According to r²SCAN+rVV10, tetragonal Ba1 Ru2 Sb2 (space group I4/mmm) has a shear modulus of 38.4 GPa, a modulus of elasticity in tension of 96.8 GPa, a negative ratio of transverse to axial strain of 0.26, a theoretical density of 8.04 g/cm³, a hydrostatic bulk modulus of 54.4 GPa and an A^U of 2.4. At the DFT (r2SCAN) level, orthorhombic La3 Pt2 Si3 (space group Cmcm) shows a shear modulus of 43.5 GPa, a modulus of elasticity in tension of 112 GPa, a negative ratio of transverse to axial strain of 0.29, a theoretical density of 7.92 g/cm³, a hydrostatic bulk modulus of 88.2 GPa and an A^U of 0.07.